DFT results

bare a-InGaZnO$_4$, surface Zn atom (bonded to 3 O, and to C and Zn of the adsorbate; 1.5 Å below the adsorbate-free surface's top heavy atom) beside intact adsorbed ZnMe2, at a coverage of 0.86/nm² by r2SCAN on r2SCAN+rVV10 geometries (remark: one small patch, and a learned potential made the glass; at best metastable, as a reacted form is lower) → net Bader charge of the zinc atom in the ground state 1.21 e, Bader charge on core-ionised Zn, counting the hole's positive charge 1.78 e
cubic RuAl (Pm-3m, no. 221), zinc diffusing by the vacancy mechanism, replacing aluminum, with an aluminum-site vacancy as its partner by r²SCAN (remark: a structure wasn't relaxed in its final electronic state) → zinc Bader net charge in the minimum-energy state 0.25 e, magnetic moment of Zn in the lowest-energy state 0.0 μB, ΔV$_{rel}$ (ground state) -0.9 Å3, minimum Zn-Ru distance in the ground state 2.57 Å, minimum Zn-Al distance in the ground state 2.93 Å